Simulation summary

| Formula | Symmetry | Method | Remark | Formation enthalpy [eV atom⁻¹] | measured |
|---|---|---|---|---|---|
| Be₂CdSe₃ | Cc | r2SCAN | - | -0.83 | - |
| Pb₃Si₁₃ | R3m | r²SCAN-L | doubtful: it includes the strain energy of another functional's geometry | 0.27 | - |
| Ba₂AuS₂Br | R3̄m | PBEsol | - | -1.57 | - |
| Na6CdSn2 | C2/m | PBEsol | - | -0.17 | - |
| Pt₆Al₈Si | R3̄ | PBEsol | - | -0.94 | - |
| C₇H₆N₄Se | P1̄ | r²SCAN+D4 | - | 0.11 | - |
| ZnSnAs₂ | Ama2 | LDA | doubtful: it includes the strain energy of another functional's geometry | -0.07 | ZnSnAs2 (I-42d): formation enthalpy = -58.6 kJ/mol |
| Au₂ZnO₄ | I4₁/a | MACE-MPA-0 (machine-learned potential) | - | -0.53 | - |
| EuCu₄P₃ | P4/mmm | PBEsol | - | -0.52 | - |
| ZrMo₂O₈ | C2/m | r²SCAN+D3(BJ) | - | -2.58 | - |
| VO | P4/nmm | r²SCAN+rVV10 | doubtful: it includes the strain energy of another functional's geometry | -1.94 | VO (face-centred cubic, Fm-3m): formation enthalpy = -431.8 kJ/mol (298 K) |
| FeTi₂Ga₂ | P4/mbm | GAM | doubtful | -0.31 | - |
| CoPdCu₄Zn₆ | I4/mmm | PET-OMat-S (machine-learned potential) | - | -0.13 | - |
| Cu2PbGeS2Se2 | C2 | PBEsol | doubtful: it relaxed to a cell whose proportions differ from the given one's by over 8% | -0.29 | - |
| In₃AuAl₃Ge₂ | P6̄2m | PBEsol | - | -0.05 | - |
| V₂CrFe₉ | P4/mmm | PBEsol | doubtful: it relaxed to a cell whose proportions differ from the given one's by over 8% | -0.08 | - |